{"compound": "HgZnSe2", "space_group": "I-42d", "system": "(110) surface, 10.4 Å film", "method": "GGA-PBEsol", "ionization potential [eV]": 5.5}
{"compound": "(110) InBi3Te6 surface", "space_group": "Cmc2_1, no. 36", "system": "9.6 Å film", "method": "HISS", "ionization potential [eV]": 6.0}
{"compound": "(010) ordered Mg0.5Cd0.5S surface", "space_group": "Pmc2_1, no. 26", "system": "7.0 Å film", "method": "BEEF-vdW", "ionization potential [eV]": 6.6}
{"compound": "(110) SnPo surface", "space_group": "F-43m, no. 216", "system": "12.7 Å film", "method": "HSE12", "remark": "doubtful: this k-mesh is coarse for a metal", "ionization potential [eV]": 4.8}
{"compound": "InAl3P4", "space_group": "Cm", "system": "(010) surface, 7.9 Å film", "method": "DFT-LDA", "ionization potential [eV]": 5.9}
{"compound": "MgMnBi2S4Br2", "space_group": "C2/m", "system": "(110) surface, 11.1 Å film", "method": "HSE", "remark": "not the ground state", "ionization potential [eV]": 6.2}
{"compound": "(100) NaCsTe surface", "space_group": "P4/nmm, no. 129", "system": "7.9 Å film", "method": "HSE", "ionization potential [eV]": 4.2}
{"compound": "SnGeS2Se2", "space_group": "Cm, no. 8", "system": "2D sheet, 1 layer", "method": "DFT-LDA", "remark": "doubtful", "ionization potential [eV]": 5.9}
{"compound": "KZrF5", "space_group": "Immm", "system": "(001) surface, 13.7 Å film", "method": "vdW-DF2", "ionization potential [eV]": 9.8}
{"compound": "TiHf2S5Se", "system": "2D sheet", "method": "r2SCAN+D3(BJ)-ATM", "ionization potential [eV]": 6.3}
{"compound": "WO2F2", "space_group": "Cc", "system": "sheet, 1 layer", "method": "HSE", "ionization potential [eV]": 10.1}
{"compound": "(11-20) ordered Cd0.8Zn0.2S surface", "space_group": "R3m, no. 160", "system": "6.1 Å film", "method": "GGA-PBEsol", "ionization potential [eV]": 5.9}